- Sb$_2$GeO$_5$ (space group Cmc2$_1$): MACE-MPA-0+D3(BJ) (machine-learned potential) elastic Debye temperature 301.8 K
- MgYScPd3 (space group I4/mmm): hybrid DFT (HSE06) elastic Debye temperature 277.2 K
- YAgOSe (space group R$\bar{3}$m): DFT (PBEsol) elastic Debye temperature 316.0 K
- Li$_2$MgZrS$_4$ (space group P2/m): PET-MAD-S 1.6 (machine-learned potential) elastic Debye temperature 442.5 K
- Ba$_2$SeH$_2$ (space group P$\bar{3}$m1): DFT (PBEsol) elastic Debye temperature 227.8 K
- RuFeAl$_2$ (space group Fm$\bar{3}$m): DFT (PBEsol) elastic Debye temperature 542.6 K
- La3RhO7 (space group Cmcm): MACE-MPA-0 (machine-learned potential) elastic Debye temperature 368.7 K
- BaHfAs$_2$ (space group R$\bar{3}$m): DFT (PBEsol) elastic Debye temperature 258.8 K
- Cs$_4$Rb$_4$TeSe$_3$ (space group I4mm): DFT (r2SCAN) elastic Debye temperature 114.0 K
- LaAgZn$_2$ (space group Pnma): DFT (PBEsol) elastic Debye temperature 225.6 K
- H4Hg2N2BrCl (space group Pmm2): DFT-LDA elastic Debye temperature 190.8 K
- Ba$_4$Sn$_3$GeO$_{12}$ (space group P1): SevenNet-0+D3(BJ) (machine-learned potential) elastic Debye temperature 275.4 K
- Tl$_2$MnSnCl$_6$ (space group R$\bar{3}$): DFT (PBEsol) (remark: not the ground state) elastic Debye temperature 135.0 K
- Co10CuNi (space group Cm): EAM (force field) elastic Debye temperature 411.5 K
- ScMnS2 (space group P4/mmm): PET-OMat-S (machine-learned potential) elastic Debye temperature 425.3 K
- MgGaAlSe2S2 (space group C2): PET-MAD-S 1.6 (machine-learned potential) elastic Debye temperature 300.6 K